Calculated properties

Crystal; Symmetry; System; Functional; Remark; Result
diamond cubic Si; Fd-3m; hydrogen interstitial neighboring the nitrogen interstitial; r²SCAN; -; E_bind (energy released on pairing) for H_i^1+ + N_i^1- → (H_i–N_i)^0 2.53 eV
wurtzite GaN; P63mc; substitutional zinc on the gallium site neighboring the fluorine interstitial; HSE; "Zn_Ga–F_i(+1) can rearrange into a lower defect; Zn_Ga–F_i can rearrange into a lower defect; F_i can rearrange into a lower defect"; E_bind (energy released on pairing) for Zn_Ga^0 + F_i^1+ → (Zn_Ga–F_i)^1+ 0.62 eV